{"formula": "rhombohedral GeTe", "case": "interstitial O (Oᵢ)", "xc": "HSE", "distance from the O atom to its nearest neighbour, Ge (charge 0) [Å]": 1.79, "distance from the O atom to its nearest neighbour, Ge (charge -2) [Å]": 1.94}
{"formula": "adatom of O on free-standing puckered monolayer GeS", "xc": "HSE", "remark": "the same atoms are lower as another defect; such sites, shapes and spins missed their lab check", "distance from the O atom to its nearest neighbour, Ge (charge -1) [Å]": 1.78, "Bader charge of the O atom (charge -1) [e]": -1.32, "net spin moment (charge -2) [μB]": 0.0, "distance from the O atom to its nearest neighbour, Ge (charge -2) [Å]": 1.81, "height of the O atom above the sheet's outer atomic plane (charge -2) [Å]": 0.96, "Bader charge of the O atom (charge -2) [e]": -1.30}
{"formula": "Ge", "case": "interstitial O (Oᵢ)", "xc": "HSE", "distance from the O atom to its nearest neighbour, Ge (charge 0) [Å]": 1.75}
{"formula": "orthorhombic GeAsSe", "sg": "Pnna, orthorhombic", "case": "O incorporated on the Se sublattice (O_Se)", "xc": "HSE", "remark": "this charge state isn't settled", "distance from the O atom to its nearest neighbour, Ge (charge 0) [Å]": 1.80, "displacement of the O atom from the lattice site (charge 0) [Å]": 0.72, "distance from the O atom to its nearest neighbour, Ge (charge -2) [Å]": 1.81, "displacement of the O atom from the lattice site (charge -2) [Å]": 0.80}